First-principles data

Formula	Case	Functional	Remark	Trap energy ET − EV for the 0/-1 transition, with EV of 4H-SiC [eV]	Trap energy ET − EV for the -1/-2 transition, with EV of 4H-SiC [eV]
C substituting for Si close to the interface between SiO2 and 4H-SiC(11-20)	2.0 Å from interface 2 in a-SiO2, coordinated by 1 C and 3 O	HISS	one site in one model; a metastable level in HSE06; includes a wider rearrangement of the stack; not converged with the cell's size; its depth differs with its charge; the same calculation in HSE06 missed its lab check	3.59	3.61